DFT results

| Compound | Space group | Case | Method | Remark | Result |
|---|---|---|---|---|---|
| Mo substituting for Co at the coincidence interface of Si-terminated CoSi2(111) with N-terminated WC-type TaN(0001) | - | one solute atom per 0.86 nm², matched at 7:12 surface cells, rotated by 10.9°, TaN strained by -2.2% and -2.2% | RPBE | the same calculation in r2SCAN missed its lab check; an idealized interface, with no sites tried inside the TaN; a lower structure may exist; the clean interface may be only metastable; the conductor would break within itself first; the fracture surfaces are metastable | ΔW_sep per solute atom (Rice-Wang), solute on the CoSi₂ fracture surface, negative for embrittlement 1.57 eV |
| Si(100)-(2×1) with two H atoms per dimer, one at each end | - | C atom (in C5H12CuNO; bonded to 3 H and C) of the adsorbed product of the step Si-H* + Cu(dmap)2 → Si-Cu(dmap)* + Hdmap (dmap = 1-dimethylamino-2-propoxo), coverage 0.85 per nm² | r2SCAN on r2SCAN+rVV10 geometries | the product may have lower forms | Q_Bader of C (ground state) -0.03 e; QTAIM charge of C in the presence of the core hole, including the hole's charge -1.13 e; gain in QTAIM electron population of the adsorbate due to the core hole (exaggerates the charge transfer) 0.20 |
| H₃PO₄-induced Ge–N bond rupture in the oxidized germanium nitride surface model GeF₃-NHGe(OH)₃ under aqueous conditions | - | 3 further explicit waters, etchant at 1 mol/L, associative path | PBE0-D3(BJ)/SMD//B3LYP-D4 | this method missed its lab check | Gibbs free energy of association of the separated reactants into the reactant complex at 25 °C 16.8 kJ mol⁻¹; free-energy difference at 25 °C (first intermediate, an adduct, minus separated reactants) -33.9 kJ mol⁻¹; G_rel of the 2nd TS (H transfer, 25 °C, reference: reactants at infinite separation) -14.7 kJ mol⁻¹; G_rel of intermediate 2 (adduct, 25 °C, reference: reactants at infinite separation) -24.2 kJ mol⁻¹; Gibbs free energy of the third intermediate (adduct) relative to the separated reactants at 25 °C -66.2 kJ mol⁻¹; relative Gibbs energy of TS4 (hydrogen transfer, 25 °C, separated reactants taken as zero) -68.6 kJ mol⁻¹ |
| the aqueous cleavage of the Si-O bond of Si(OCH3)2(CH2OC(O)(CH2CH2CH3))-OCH3 by acid hydrolysis with H3O⁺ | - | 3 further explicit waters, etchant at 1 mol/L, associative path | LC-ωPBE-D3(BJ)/SMD//B3LYP-D4 | this method missed its lab check; probably too high, as the hydronium must stay beside the bond | G_rel of the product complex (25 °C, reference: infinitely separated reactants) 22.8 kJ mol⁻¹ |
| Zn₂SnO₄ (P₄₁₂₂) with 12.5% of the Zn sites occupied by Ga (3.1×10²¹ cm⁻³) | - | periodic array of neutral dopants, site beside 6 O, at the undoped r2SCAN lattice, site symmetry 2 | r²SCAN | the same calculation in HSE06 missed its lab check; another form is close in energy, and other methods may prefer it | spin-orbit-induced relative change in m*_opt of the undoped host at equivalent rigid-band electron doping 0.0 % |
| Ca+Si co-substituted rocksalt Al₀.₆₇Sc₀.₃₃N (cation-site fractions: 8.33% Ca, 8.33% Si) | - | stress-free, one quasi-random Al24Sc16Si4Ca4N48 cell | r2SCAN+rVV10 | - | V/N_cation 19.65 Å^3 |
| MFM capacitor at V = 0 (film: Pca21 ZrO₂ (001), both electrodes: TiN (111) with Ti termination) | - | 8 cation planes thick, rock-salt TiN strained to fit the film, abrupt single-domain model, polarization counted from cubic fluorite, with 1/2 O removed and 1/2 F added for each outermost cation at its top interface, polarized away from the top interface | r2SCAN+rVV10 | not checked against measurements; a band edge is near the Fermi level in r2SCAN+rVV10, so carriers may spill into the film | electric field in the film perpendicular to the interfaces (positive in the polarisation direction) -3.0 MV/cm |
| HfO2 | Pca21 | Y on Hf's site next to interstitial H, in its lowest form at each charge | DD-r2SCAN | not checked against measurements | trap level E_t − E_v (+/0) 0.86 eV; pressure derivative of the (+1/0) level position above the valence-band maximum -5 meV/GPa; d[E_C − ε(+1/0)]/dP 17 meV/GPa |
| pristine W(110) surface | - | reaction Cu(acac)2 → Cu(acac)* + acac* (dissociative adsorption), 1.13 nm² cell | r2SCAN+rVV10 | crowded by its periodic images; the saddle covers only a later part of the step | transition-state interatomic distance of the Cu–O bond broken in the reaction, smaller of two values 2.01 Å; TS bond length of the longer of the two Cu–O bonds that are cleaved 3.07 Å; lower bound on the imaginary frequency of the transition state 186 cm⁻¹ |
| SiH₃I adsorbate on a Sc/Si-terminated ScSi(010) slab (bulk axes c < a < b) | - | - | detailed balance with unit sticking on r2SCAN+rVV10//rev-vdW-DF2 | the same calculation in rev-vdW-DF2 missed its lab check on binding energies; a pose with a barely broken bond is lower; some starts fell apart, so it may be short-lived | log10 of the desorption rate constant in s⁻¹ at 200 °C -4.2; log10 of the desorption rate constant in s⁻¹ at 300 °C -0.7; log10 of the desorption rate constant in s⁻¹ at 400 °C 1.8 |
| gas-phase dissociative ionization e⁻ + TeMe(OtBu) → TeMe + OtBu⁺ (rearranged) + 2 e⁻ | - | - | ωB97M-V//ωB97X-D3(BJ) | not checked against measurements | 0 K thermochemical limit for the reaction 7.98 eV |
| α-cristobalite SiO2(101) with 2.4 OSiMe3 and 2.4 OH per nm² | - | Ni atom (in C10H10Ni; bonded to 8 C) of reacted NiCp2 (turned into C11H13Ni (with CH3 from the slab, on Si)), coverage 0.61 per nm² | r2SCAN ΔSCF on r2SCAN+rVV10 geometries | not checked against measurements; one of several forms of this termination; other products may be lower; less sure for a transition metal in a compound | ΔE_B(Ni 2p3/2) relative to Ni bound to 4 C in Ni(CO)₄(g) -3.31 eV; ΔBE_initial(Ni 2p3/2) vs. Ni bonded to 4 C in Ni(CO)₄(g) -2.87 eV; final-state relaxation contribution to the Ni 2p3/2 chemical shift from nickel bonded to 4 carbon atoms in the free Ni(CO)₄ molecule -0.44 eV |